HSE06@PBE run on CuPt-ordered InAlP2 [R3m], (11-20) surface, 8.1 Å film finished: CBM depth below vacuum = 3.77 eV
r2SCAN meta-GGA run on BC8 Ge(110) surface, 7.4-Å-thick slab passivated with hydrogen finished: z_max − z_min of the non-H nuclei in the slab = 7.023 Å, shortest distance between non-H atoms = 2.394 Å
DFT (PBEsol) run on ordered Ge0.5Si0.5O2 [No. 20] finished: cell volume per atom = 14.5 Å3/atom
GFN1-xTB (tight binding) run on C1 Ge3 Si4 [No. 215] finished: N(E) within ~0.4 eV of EF = 0.161 states/eV per atom